DFT results

[r2SCAN meta-GGA] cubic Ta3Sn (space group Pm-3n): density ρ = 14.82 g/cm³, decomposition energy ΔE_d (compound minus competing phases) = 0 meV/atom, cohesive energy per atom = 6.87 eV/atom, density of states at the Fermi energy = 1.21 per eV per atom
[r2SCAN meta-GGA] cubic In4SnSe4 (space group Pa-3): density ρ = 5.52 g/cm³, decomposition energy ΔE_d (compound minus competing phases) = -9 meV/atom, cohesive energy per atom = 3.17 eV/atom
[optB88-vdW] RhSnS (space group P21/c): density ρ = 7.31 g/cm³, decomposition energy ΔE_d (compound minus competing phases) = -17 meV/atom
[r2SCAN meta-GGA] hexagonal Ba2Sr3Bi3 (space group P63/mcm): density ρ = 5.79 g/cm³, decomposition energy ΔE_d (compound minus competing phases) = 17 meV/atom, cohesive energy per atom = 3.13 eV/atom, density of states at the Fermi energy = 0.13 per eV per atom
[HSE06 hybrid DFT] monoclinic SnTe5 (space group P2/m): density ρ = 6.46 g/cm³, decomposition energy ΔE_d (compound minus competing phases) = 78 meV/atom
[r2SCAN+U] monoclinic BaCu8Mg2V6O26 (space group Pm): density ρ = 4.46 g/cm³, decomposition energy ΔE_d (compound minus competing phases) = 19 meV/atom
[r2SCAN meta-GGA] monoclinic Fe5Pd7 (space group C2/m): density ρ = 10.13 g/cm³, decomposition energy ΔE_d (compound minus competing phases) = 35 meV/atom, cohesive energy per atom = 4.44 eV/atom, density of states at the Fermi energy = 0.63 per eV per atom
[r2SCAN meta-GGA] rhombohedral KSn4Se8 (space group R-3m): density ρ = 4.38 g/cm³, decomposition energy ΔE_d (compound minus competing phases) = 12 meV/atom, cohesive energy per atom = 3.19 eV/atom, density of states at the Fermi energy = 0.24 per eV per atom
[r2SCAN+rVV10] BaCaSn (space group Pnma): density ρ = 4.37 g/cm³, decomposition energy ΔE_d (compound minus competing phases) = -58 meV/atom, cohesive energy per atom = 3.48 eV/atom
[r2SCAN+rVV10] monoclinic Ba5SbTe2I2 (space group C2/m): density ρ = 5.07 g/cm³, decomposition energy ΔE_d (compound minus competing phases) = 6 meV/atom, cohesive energy per atom = 4.03 eV/atom, density of states at the Fermi energy = 0.29 per eV per atom
[r2SCAN meta-GGA] cubic SrPtGe (space group P213): density ρ = 8.11 g/cm³, decomposition energy ΔE_d (compound minus competing phases) = -93 meV/atom, cohesive energy per atom = 4.77 eV/atom, density of states at the Fermi energy = 0.18 per eV per atom
[r2SCAN meta-GGA] monoclinic Al2Ge2O7 (space group C2/c): density ρ = 4.10 g/cm³, decomposition energy ΔE_d (compound minus competing phases) = 28 meV/atom, cohesive energy per atom = 5.64 eV/atom
[r2SCAN+rVV10] monoclinic CdAsP (space group C2): density ρ = 5.16 g/cm³, decomposition energy ΔE_d (compound minus competing phases) = 15 meV/atom, cohesive energy per atom = 2.78 eV/atom
[r2SCANh] hexagonal Ba3SnN (space group P63/mmc): density ρ = 5.22 g/cm³, decomposition energy ΔE_d (compound minus competing phases) = 26 meV/atom
[r2SCAN meta-GGA] hexagonal Gd6NiTe2 (space group P-62m): density ρ = 8.44 g/cm³, decomposition energy ΔE_d (compound minus competing phases) = -2 meV/atom, cohesive energy per atom = 4.49 eV/atom, density of states at the Fermi energy = 0.68 per eV per atom
[r2SCAN+rVV10] orthorhombic CdSnO3: density ρ = 7.72 g/cm³, decomposition energy ΔE_d (compound minus competing phases) = 3 meV/atom, cohesive energy per atom = 4.38 eV/atom; vs observed: density 7.615 g/cm³ (perovskite type, X-ray cell volume)
[r2SCAN meta-GGA] cubic Ti4Rh7Ge6 (space group Im-3m): density ρ = 8.84 g/cm³, decomposition energy ΔE_d (compound minus competing phases) = 39 meV/atom, cohesive energy per atom = 5.44 eV/atom, density of states at the Fermi energy = 0.33 per eV per atom
[r2SCAN meta-GGA] tetragonal CuGa2AsS2 (space group I-4m2): density ρ = 4.74 g/cm³, decomposition energy ΔE_d (compound minus competing phases) = 39 meV/atom, cohesive energy per atom = 3.63 eV/atom
[r2SCAN meta-GGA] tetragonal Ti2N (space group P4/nmm): density ρ = 4.98 g/cm³, decomposition energy ΔE_d (compound minus competing phases) = 86 meV/atom, cohesive energy per atom = 6.09 eV/atom, density of states at the Fermi energy = 0.46 per eV per atom; vs observed: Ti2N (P42/mnm): density 4.913 g/cm³ (X-ray density)
[r2SCAN+U] rhombohedral CaTiV(PO4)3 (space group R3c): density ρ = 3.05 g/cm³, decomposition energy ΔE_d (compound minus competing phases) = -1 meV/atom
[r2SCAN+U] trigonal Bi2NiO6 (space group P312): density ρ = 8.17 g/cm³, decomposition energy ΔE_d (compound minus competing phases) = 92 meV/atom
[r2SCAN+U] rhombohedral La2MgMnO6 (space group R-3): density ρ = 6.45 g/cm³, decomposition energy ΔE_d (compound minus competing phases) = -76 meV/atom
[r2SCAN meta-GGA] ZnMn2Te4 (space group Fd-3m): density ρ = 5.94 g/cm³, decomposition energy ΔE_d (compound minus competing phases) = 45 meV/atom, cohesive energy per atom = 2.89 eV/atom, density of states at the Fermi energy = 0.38 per eV per atom
[r2SCAN+U] high-temperature Na2Ti3Cl8: density ρ = 2.46 g/cm³, decomposition energy ΔE_d (compound minus competing phases) = 4 meV/atom
[r2SCAN+U] monoclinic LiLa2NbO6 (space group P21/c), spin polarisation off: density ρ = 6.10 g/cm³
[r2SCAN meta-GGA] trigonal Ti3NbIn2C2 (space group P3m1): density ρ = 6.71 g/cm³, decomposition energy ΔE_d (compound minus competing phases) = 0 meV/atom, cohesive energy per atom = 5.80 eV/atom, density of states at the Fermi energy = 0.29 per eV per atom
[r2SCAN meta-GGA] tetragonal Ce2ZnSb4 (space group P-4m2): density ρ = 7.06 g/cm³, decomposition energy ΔE_d (compound minus competing phases) = -29 meV/atom, cohesive energy per atom = 3.68 eV/atom, density of states at the Fermi energy = 0.539 per eV per atom
[r2SCAN meta-GGA] trigonal TiNb2C3 (space group P-3m1): density ρ = 6.85 g/cm³, decomposition energy ΔE_d (compound minus competing phases) = 10 meV/atom, cohesive energy per atom = 7.50 eV/atom, density of states at the Fermi energy = 0.31 per eV per atom
[r2SCAN meta-GGA] tetragonal RhCu8 (space group I4/mmm): density ρ = 9.60 g/cm³, decomposition energy ΔE_d (compound minus competing phases) = 7 meV/atom, cohesive energy per atom = 4.06 eV/atom, density of states at the Fermi energy = 0.39 per eV per atom
[r2SCAN meta-GGA] PrZrIr (space group P4/nmm): density ρ = 9.56 g/cm³, decomposition energy ΔE_d (compound minus competing phases) = -30 meV/atom, density of states at the Fermi energy = 1.05 per eV per atom
[r2SCAN meta-GGA] NaNb3O8 (space group P21/c): density ρ = 4.87 g/cm³, decomposition energy ΔE_d (compound minus competing phases) = -14 meV/atom, cohesive energy per atom = 6.44 eV/atom
[r2SCAN meta-GGA] tetragonal YSbO4 (space group P4/nbm): density ρ = 6.11 g/cm³, cohesive energy per atom = 5.55 eV/atom